Compound & Case & Theory & Remark & Fermi level position above the Al$_{0.25}$Ga$_{0.75}$N VBM where the stable charge state changes between +3 and +2 [eV] & Fermi level position above the Al$_{0.25}$Ga$_{0.75}$N VBM where the stable charge state changes between +2 and +1 [eV] \\
\hline
V_N defect in the interface region of Al$_{2}$O$_{3}$ on Al$_{0.25}$Ga$_{0.75}$N(0001) & in Al$_{0.25}$Ga$_{0.75}$N, 6.1 Å from interface 2 (Al$_{0.25}$Ga$_{0.75}$N (000-1), N face, against Al$_{2}$O$_{3}$), 1 Al + 3 Ga neighbours & HISS & one site in one model; a metastable level in HSE06; the same calculation in HSE06 missed its lab check & 1.22 & 1.05 \\